First-principles data

harmonic transition-state theory on rev-vdW-DF2 gives the reaction Al(hfac)(CH3)* → Al(CH3)* + hfac* on Al-terminated θ-CuAl2(001) (hfac: hexafluoroacetylacetonate) (remark: this method missed its lab check on barriers; the surface itself rearranges; the saddle has no imaginary mode on a rigid slab; the barrier may be too low, as DFT didn't follow the whole path) a log10 of the backward rate constant in s⁻¹ (300 °C, per site at unit coverages) of 3.3. DFT (r2SCAN) predicts that an In atom (with a share of the trapped electrons; neighbours O at 2.12, 2.35 and 2.44 Å; nearest metal Zn at 2.85 Å; 2.89 Å from the defect) at interstitial H (charge -1; as a hydroxyl; nearest metals Zn at 2.3 Å, Zn at 2.5 Å, Zn at 2.6 Å, In at 2.9 Å and Zn at 2.9 Å) in a-InGaZnO (In:Ga:Zn = 1:1:2) (remark: a learned potential made the glass; it may ionize in a larger cell; metals trap two of the electrons, and in HSE06 such forms are almost never as stable as charge +1; includes a lasting rearrangement of the glass) has a gain of s electrons in the atom's sphere (relative to the same atom without the defect) of 0.30.